DFT results

tetragonal Cu8Pt16TiLu7 (P4/mmm, #123)
functional: r²SCAN
formation energy: -0.90 eV/atom

monoclinic Cd5S5HCl (Pm, #6)
functional: HSE06+D3
formation energy: -0.73 eV/atom

monoclinic SnGeP4N8 (Pc, #7)
functional: r2SCAN+rVV10
formation energy: -0.48 eV/atom

cubic Zr4ON3 (Pm-3m, #221)
functional: r²SCAN
formation energy: -2.08 eV/atom